DFT-r2SCAN gives Ga2TeS (P4/mmm) (at 1 GPa) a theoretical band gap E_g of 0.00 eV. PET-OMat-S (machine-learned potential) gives Pb4SrTe5 (R-3m, No. 166) ((0001) plane strained biaxially by +1.6%) a volume of 36.6 Å^3/atom.